First-principles data

Formula	Symmetry	Case	Theory	Remark	Surface energy [J m-2]	lab value
tetragonal Co2ZrSi2 (100) surface	I4/mmm, tetragonal	film 5.6 angstroms in thickness	SevenNet-l3i5 (machine-learned potential)	-	2.17	-
cubic Nb (001) surface	Im-3m, cubic	film 19.6 angstroms in thickness	PET-OMAD-S (machine-learned potential)	-	2.43	Nb (Im-3m): mean surface energy 2.1 J/m² (high temperature, near melting point)
hexagonal NiAl7 (11-20) surface	P-6m2, hexagonal	film 5.7 angstroms in thickness	PET-OMat-S (machine-learned potential)	-	1.01	-
cubic Au (001) surface	Fm-3m, cubic	film 10.2 angstroms in thickness	PET-MAD-S 1.6 (machine-learned potential)	-	1.08	Au (Fm-3m): mean surface energy 1.41 J/m² (near melting point)
YZnPO	R-3m	(11-20) surface, 5.8 Å film	DFT-PBEsol	-	1.10	-
HfSnO4	C2/m	(110) surface, 11.3 Å film	DFT-PBEsol	doubtful: it includes the strain energy of another functional's geometry	0.95	-
rhombohedral ZnSiN2 (11-20) surface	R3m, rhombohedral	film 4.6 angstroms in thickness	PW91	doubtful: it includes the strain energy of another functional's geometry	1.50	-
cubic Ba2YNbO6 (110) surface	Fm-3m, cubic	film 6.0 angstroms in thickness	LAK	doubtful: it includes the strain energy of another functional's geometry	1.38	-
monoclinic Pd2PtCo3O6 (100) surface	C2/m, monoclinic	film 9.8 angstroms in thickness	DFT-PBEsol	-	1.81	-
rhombohedral Cd5S4Se (11-20) surface	R3m, rhombohedral	film 6.2 angstroms in thickness	DFT-PBEsol	-	0.44	-
RbBr	Pm-3m	(110) surface, 16.8 Å film	PBE+D3(BJ)	doubtful: it includes the strain energy of another functional's geometry	0.28	-
B20 CoGe (001) surface	-	film 11.6 angstroms in thickness	DFT-PBE	-	1.30	-
delafossite PdCoO2 (11-20) surface	-	film 7.0 angstroms in thickness	DFT-PBE	doubtful: it includes the strain energy of another functional's geometry	1.44	-
alpha-quartz SiO2 (0001) surface	P3_221, trigonal	film 5.5 angstroms in thickness	DFT-PBE	doubtful: it includes the strain energy of another functional's geometry	2.23	SiO2 (quartz, P3121): mean surface energy 0.78 J/m² (powder)
TiO2(B)	C2/m, monoclinic	(110) facet, film 7.1 angstroms in thickness	DFT-PBEsol	-	0.65	TiO2 (rutile, P42/mnm): mean surface energy 2.2 J/m² (anhydrous surface)
TlBiCl4	Cmmm	(010) surface, 10.1 Å film	DFT (LDA)	doubtful: it includes the strain energy of another functional's geometry	0.10	-
trigonal MgHgZnTe3 (11-20) surface	P3m1, trigonal	film 6.7 angstroms in thickness	DFT-PBE	-	0.29	-
AgCuAl2	P4mm	(110) surface, 6.0 Å film	PET-OMat-S (machine-learned potential)	-	1.00	-
orthorhombic PtSn4 (110) surface	Ccce, orthorhombic	film 5.6 angstroms in thickness	DFT-r2SCAN	doubtful: it includes the strain energy of another functional's geometry	0.53	-
rock-salt YbS (001) surface	-	film 14.1 angstroms in thickness	SCAN	doubtful: it includes the strain energy of another functional's geometry	0.64	-
trigonal SnO2 (0001) surface	P3_221, trigonal	film 10.4 angstroms in thickness	SCAN	doubtful: it includes the strain energy of another functional's geometry	0.70	-
orthorhombic B3NP2 (100) surface	Imm2, orthorhombic	film 6.0 angstroms in thickness	DFT-PBEsol	-	1.39	-
Cd3Hg2S4Se	R3m	(11-20) surface, 6.4 Å film	PBEsol+D3	doubtful: it includes the strain energy of another functional's geometry	0.59	-
tetragonal HfSnSe4 (001) surface	I4_1/a, tetragonal	film 13.7 angstroms in thickness	DFT-PBE	-	0.32	-
tetragonal Pb4SnSe5 (100) surface	I4/mmm, tetragonal	film 6.6 angstroms in thickness	DFT-PBE	-	0.46	-
orthorhombic Au3Bi (001) surface	Pmmn, orthorhombic	film 12.3 angstroms in thickness	DFT-PBE	-	0.33	-
AuSn2	I4/mmm	(001) surface, 19.4 Å film	DFT (LDA)	-	0.40	-
hexagonal KSn2AsBr2 (11-20) surface	P-6m2, hexagonal	film 6.3 angstroms in thickness	DFT-PBE	doubtful: it includes the strain energy of another functional's geometry	0.25	-
alpha-WB (110) surface	-	film 4.4 angstroms in thickness	DFT (LDA)	-	2.94	-
GeSi2N4	P21/m	(010) surface, 5.9 Å film	PET-OMAD-S (machine-learned potential)	-	2.47	-
cubic GeTe (100) surface	Fm-3m, cubic	film 12.0 angstroms in thickness	DFT-r2SCAN	doubtful: it includes the strain energy of another functional's geometry	0.13	-
trigonal Al2GaAs3 (11-20) surface	P3m1, trigonal	film 4.0 angstroms in thickness	DFT-PBE	doubtful: it includes the strain energy of another functional's geometry	0.53	-